- Ti4O5 (space group I4/m): r2SCAN+U bulk modulus 180 GPa
- Ba3Mo2O8 (space group C2): r2SCAN+U volume 16.9 Å³/atom
- LaF (space group P-3): r2SCAN density 6.12 g/cm³, energy above competing phases 53 meV/atom, cohesive energy 5.36 eV/atom, states at Fermi level 0.30 per eV per atom
- Ca2Fe2TaN5 (space group R-3m): r2SCAN net moment 0.00 μB/atom
- K2Fe2O(BO3)2 (space group #150): r2SCAN+U+rVV10 bulk modulus 51 GPa
- Fe2VO4F (space group #141): r2SCAN+U density 3.92 g/cm³, energy above competing phases 19 meV/atom
- ordered spinel LiFe5O8: r2SCAN+U bulk modulus 173 GPa
- Pb2ScRuO6 (space group C2/m): HSE06 calculated band gap 1.35 eV